DFT results

We ran DFT-PBE on SiSn [Pmma, orthorhombic] (-0.75% isotropic strain within the (001) plane) and found that its longest distance from Sn to its first shell of neighbours is 2.792 Å and its strain normal to the (001) plane is 0.618 %.